DFT results

formula	space group	case	theory	remark	result
rutile cell of 8 TiO2 formula units with substitution of 1 W for Ti and 2 N for O	-	lowest-energy configuration found, relaxed to zero stress, space group Cm	PBEsol	not checked against measurements	frequency of the lowest optical mode at Γ in the 24-atom cell without LO-TO splitting 36 cm^-1; maximum optical phonon frequency at Γ (24-atom cell, LO–TO splitting neglected) 1008 cm^-1
amorphous InGaZnO4	-	Ga atom (bonded to 4 O; 3.68 Å from the defect) at an O vacancy holding two H (charge 0; as two H on metals; the missing O was bonded to 3 In and 1 Ga; nearest metals Ga at 1.7 Å, In at 2.1 Å, In at 2.3 Å, In at 2.6 Å and Zn at 3.4 Å)	r²SCAN	not checked against measurements; a learned potential made the glass; with the core hole its sign may differ	initial-state ΔBE(Ga 1s) vs. the Ga mean in the defect-free film -0.22 eV; change in the atom's initial-state Ga 1s binding energy on introducing the defect -0.13 eV
perovskite-type SrTiO3 in which cerium replaces 1 of the titanium atoms in 4 formula units	-	stress-free, space group P1, pseudocubic axes a ≤ b ≤ c	LDA	not checked against measurements; omits the quantum motion that keeps real SrTiO3 non-polar; includes local shifts around the defects	polar displacement parallel to a averaged over titanium sites 0.074 Å; polar displacement parallel to b averaged over titanium sites 0.067 Å; average polar displacement of Ti along c 0.148 Å
α-Al2O3	-	La atom occupying an Al lattice site (La_Al), charge +2, spin 1, about C1 symmetry, nucleus: O with 3 Al at 1.87 to 1.95 Å, 1 O at 2.10 Å and 1 La at 2.23 Å, 2.1 Å from the atom with the most spin	HSE06	-	p-projected spin magnetization within the atom's PAW sphere 0.320 electrons
reaction cyclo[C(CH2CH3)(O)CHCHCHCHCH]* → PhEt* + O* on Mo(321)	-	PhEt: ethylbenzene	harmonic transition-state theory on optB88-vdW//rev-vdW-DF2	the same calculation in rev-vdW-DF2 missed its lab check on barriers	base-10 logarithm of the forward reaction rate constant in s⁻¹ at 200 °C 10.6; base-10 logarithm of the forward reaction rate constant in s⁻¹ at 300 °C 11.0; base-10 logarithm of the forward reaction rate constant in s⁻¹ at 400 °C 11.2; log10 of the reverse reaction rate per site in s⁻¹ at unit coverages and 300 °C -2.9
CaAuAl	Pnma	r2SCAN structure, axes b < a < c	LAK	-	specific Sharvin conductance, (001) plane 0.357 ×10¹⁵ S/m²; specific Sharvin conductance, (100) plane 0.306 ×10¹⁵ S/m²; specific Sharvin conductance, (010) plane 0.403 ×10¹⁵ S/m²; specific Sharvin conductance, (110) plane 0.386 ×10¹⁵ S/m²; specific Sharvin conductance, (101) plane 0.345 ×10¹⁵ S/m²; specific Sharvin conductance, (011) plane 0.412 ×10¹⁵ S/m²
gas-phase reaction W(NEtMe)6 + NH3 → W(NH2)(NEtMe)5 + HNEtMe	-	-	ωB97M-V//PBE0-D3(BJ)	not checked against measurements	enthalpy change of the reaction at 298 K -3.9 kJ/mol; Gibbs energy change on reaction at 298 K and 1 bar -20 kJ/mol; Gibbs energy change on reaction at 500 K and 1 bar -30 kJ/mol; Gibbs energy change on reaction at 700 K and 1 bar -40 kJ/mol
P42/mnm SnO2 with [Ce_Sn] = 1.1×10²¹ cm⁻³ (4.17% of Sn sites)	-	periodic dopants in charge state q = 0, undoped lattice parameters from r2SCAN, w/o SOC	LAK on r2SCAN geometries	not checked against measurements	electron–dopant scattering potential (rms matrix element × cell volume) for states 0.65 Å⁻¹ apart and 1.50 eV from the band edge 19 eV Å³
water-induced Si–C bond rupture in a low-κ organosilicate modeled as a SiF3-CH3 cluster in aqueous solution	-	neat H₂O, associative path, 2 added explicit H₂O	ωB97M-V/SMD//B3LYP-D4	this method missed its lab check	overall free-energy barrier ΔG‡ (25 °C, largest climb from the reactants or any earlier minimum) 157.6 kJ/mol; common logarithm of the transition-state theory (TST) rate per bond per second in pure water at 25 °C -14.8
gas-phase dissociation WO(NMe2)⁻ → W(NMe2)⁻ + O	-	-	ωB97M-V//ωB97X-D3(BJ)	not checked against measurements; a ground state's spin is unsure	E_diss at 0 K 7.97 eV
GaN	-	Mg atom occupying a Ga lattice site (Mg_Ga), -1 charge state, 1 × 10²⁰ defects per cm³, excluding scattering by free carriers, isotropic average	r2SCAN + T-matrix and Boltzmann transport	this method missed its lab check on dopants that give free carriers; the defect's scattering is probably a little low	phonon thermal conductivity at 300 K with defect-induced force-constant changes but no mass difference 193 W/mK
amorphous In-Ga mixed oxide with a molar In-to-Ga ratio of 1:1	-	O atom (neighbours Ga at 1.90 Å (which has 4 O), Ga at 1.96 Å (4 O), In at 2.27 Å (5 O), In at 2.32 Å (5 O); 2.5 Å from the defect) at an O vacancy (charge +2; the missing O was bonded to 1 In and 2 Ga; nearest metals In at 2.1 Å, Ga at 2.2 Å, Ga at 2.3 Å, Ga at 2.7 Å and Ga at 3.2 Å)	LAK ΔSCF on r2SCAN geometries	not checked against measurements; a learned potential made the glass; includes a lasting rearrangement of the glass; without the cell's charged background, about 0.2 eV higher per unit of positive charge	O 1s core-level shift (CLS) from the mean O binding energy in the pristine film 0.87 eV
Rb4Au7Sn2	R-3m	r2SCAN structure	LAK + Boltzmann transport with a constant relaxation time	the same calculation in r2SCAN missed its lab check on Hall coefficients for a constant mean free path	ordinary low-field Hall coefficient R_H for B ∥ a at 295 K (negative for electrons) -4.97 ×10⁻¹⁰ m³/C; weak-field ordinary Hall constant at 295 K for a c-axis field (positive if hole-like) -26.6 ×10⁻¹⁰ m³/C; ordinary ⟨R_H⟩ (295 K, B → 0, orientation average) -12.2 ×10⁻¹⁰ m³/C
reaction CoOCl(g) + e⁻ → CoCl(g) + O⁻(g)	-	-	r2SCAN-D4//ωB97X-D3(BJ)	not checked against measurements	thermodynamic threshold (T = 0 K) 3.30 eV
Li2MgIn	Fm-3m	r2SCAN structure	PBEsol	-	specific Sharvin conductance, (001) plane 0.634 ×10¹⁵ S/m²; specific Sharvin conductance, (110) plane 0.658 ×10¹⁵ S/m²; specific Sharvin conductance, (111) plane 0.681 ×10¹⁵ S/m²
unsupported 3-cation-layer HfO2 (001) slab cleaved from the tetragonal P42/nmc phase	-	clean slab with symmetry constraints, indexed to a 3.6 × 3.6 × 5.2 Å bulk cell	HSE06 on r2SCAN+rVV10 geometries	not checked against measurements	E_rel of the parent crystal (reference: bulk monoclinic P21/c) 154.7 meV per cation
an isolated pair of neutral Ar and Ba atoms	-	lowest electronic state found, relative to the separate atoms	scalar-relativistic PBE0	not checked against measurements	V(r = 2 Å) 6.601 eV; V(r = 2.2 Å) 3.372 eV; V(r = 2.4 Å) 1.717 eV; V(r = 2.6 Å) 0.897 eV; V(r = 2.8 Å) 0.501 eV; V(r = 3 Å) 0.309 eV
Mg substituting for Ti at the 180° domain wall on (100) in tetragonal PbTiO3	-	SrTiO3-clamped a and b axes, net charge -2 on the defect, crystal coordinates (0.5, 0.5, 0.5) in the non-polar parent cell, defect density on the wall 1 per 65 Å², wall moving as a whole flat front	LDA on r2SCAN+rVV10 geometries	not checked against measurements; uncorrected for its images' field, which can attract the wall; may not be converged with the cell's length	energy barrier for the DW to step through the point defect, easy direction of motion 0.214 eV; energy barrier for the domain wall to step through the defect in the harder direction 0.215 eV; overall migration barrier of the domain wall past the defect in the easier direction 0.553 eV; overall energy barrier for the domain wall to pass the defect, harder direction 0.556 eV
intermediate INT1 of aqueous-phase Si–N bond scission by OH⁻ in the Si3N4 model cluster Si(NHSiH3)2(OH)-NHSiH3	-	3 further explicit waters, etchant at 1 mol/L, associative path; at this point: adduct	B3LYP-D4/C-PCM	-	Si–N_LG distance (LG: leaving group) 1.756 Å
amorphous oxide with a metal composition of In:Ga:Zn = 4:2:3	-	In atom (bonded to 6 O; 3.67 Å from the defect) at an O vacancy holding one H (charge +1; as H on metal; the missing O was bonded to 3 In and 1 Zn; nearest metals In at 2.1 Å, In at 2.3 Å, Zn at 2.4 Å, In at 2.7 Å and Zn at 3.1 Å)	LAK on r2SCAN geometries	such values missed their lab check, which had only other elements; a learned potential made the glass	¹¹⁵In C_Q -117 MHz
slab model of the orthorhombic Pca21 Hf0.5Zr0.5O2 (010) surface (free-standing, 4 cation layers)	-	clean slab, c as the polar axis, Hf layers alternating with Zr layers	r2SCAN+rVV10	not checked against measurements	effective coordination number in cation layer 1 from the surface, averaged over both faces 5.4; effective coordination number in cation layer 2 from the surface, averaged over both faces 6.8
gaseous OsO	-	name: osmium monoxide	ωB97X-D3(BJ)	a ground state's spin is unsure; lacks the spin-orbit correction	Os Hirshfeld charge 0.17 e; O Hirshfeld charge -0.17 e
amorphous oxide with a metal composition of In:Ga:Zn = 3:2:1	-	O atom (neighbours Ga at 1.86 Å (which has 3 O), Zn at 1.98 Å (4 O), In at 2.21 Å (6 O), In at 2.23 Å (6 O); 3.27 Å from the defect) at an O vacancy (charge +1; the missing O was bonded to 3 In and 1 Ga; nearest metals Ga at 1.8 Å, In at 2.3 Å, In at 2.6 Å, In at 2.7 Å and In at 3.7 Å)	r²SCAN	a learned potential made the glass; this form is never the stable one in HSE06	s contribution to the local spin moment in the PAW sphere 0.004 electrons; p-projected spin density integrated over the atomic PAW sphere 0.034 electrons
an isolated pair of neutral Pd and Cd atoms	-	lowest electronic state found, positive if the Cd end is positive	scalar-relativistic r2SCAN	-	dipole at 2.4 Å internuclear separation 0.26 D